Calculated properties

r²SCAN+rVV10 gives HfF4 adsorbed on amorphous SiO2 with 2.1 OSiMe3 and 2.1 OH per nm² (coverage 0.69 per nm², intact) (remark: distant slab atoms move, so it may depend on the cell's size; one small patch, and a learned potential made the glass; the surface is metastable, as it has a lower form) an energy cost of deforming the surface to its adsorbed geometry of 0.46 eV, an adsorbate contribution to the deformation energy of 0.60 eV, an interaction energy between the distorted adsorbate and distorted surface of -2.55 eV, a change in nonlocal dispersion energy on adsorption of -0.36 eV, a ΔZPE_ads of 0.02 eV and a highest normal-mode wavenumber of the adsorbate in the harmonic approximation of 697 1/cm. r²SCAN+rVV10 predicts that InMe3 adsorbed on Si(111), with one CH3 on each top Si atom (coverage 0.87 per nm², intact) has an energy cost of deforming the surface to its adsorbed geometry of 0.01 eV, an adsorbate contribution to the deformation energy of 0.01 eV, an interaction energy between the distorted adsorbate and distorted surface of -0.51 eV and a change in nonlocal dispersion energy on adsorption of -0.28 eV. r²SCAN+rVV10 predicts that Ru(EtCp)2 adsorbed on amorphous Al2O3 with 7.2 OH per nm² (coverage 0.45 per nm², intact) (remark: one small patch, and a learned potential made the glass; the surface is metastable, as it has a lower form) has an energy cost of deforming the surface to its adsorbed geometry of 0.05 eV, an adsorbate contribution to the deformation energy of 0.06 eV, an interaction energy between the distorted adsorbate and distorted surface of -1.21 eV and a change in nonlocal dispersion energy on adsorption of -0.62 eV. r²SCAN+rVV10 predicts that the N2H4/m-HfO2(-111) adsorption system, fluorinated surface with 18.3 fluorine atoms/nm² (coverage 0.76 per nm², intact) (remark: the surface is metastable, as it has a lower form; a bond of the surface opens) has an energy cost of deforming the surface to its adsorbed geometry of 0.95 eV, an adsorbate contribution to the deformation energy of 0.23 eV, an interaction energy between the distorted adsorbate and distorted surface of -2.88 eV, a change in nonlocal dispersion energy on adsorption of -0.28 eV, a ΔZPE_ads of 0.14 eV and a highest normal-mode wavenumber of the adsorbate in the harmonic approximation of 3538 1/cm.